Compound  Space group  Case  Functional  Remark  Result
C15 NbCr2  Fd-3m  -  BEEF-vdW  without LO-TO splitting  maximum zone-center phonon frequency (no LO-TO splitting) 408 cm-1
KTlInNbTe4  #23  -  DFT (PBEsol)  -  minimum optical phonon frequency ω_min at the Γ point (imaginary modes negative) 18.53 cm-1
Ba3Sr3As2PBr3  Cm  +3.6% biaxial strain in the (010) plane  BEEF-vdW  -  computed E_gap 1.46 eV
VNO  I41md  -  PET-OMAD-S (machine-learned potential)  -  volume per atom 10.7 Å³ per atom